First-principles data

elpasolite dipotassium sodium hexafluoroaluminate by r²SCAN → calculated smallest direct gap 8.19 eV
TiRh (P4/mmm) by r²SCAN → root-mean-square Fermi speed ⟨v_F²⟩^(1/2) 3.71 10⁵ m/s
ZnCu2Na2Te3 (P63mc) by r²SCAN → mean atomic volume 25.1 Å3/atom
Ga2RuLi (P4/mmm) by r²SCAN → magnetic moment 0.00 μ_B/atom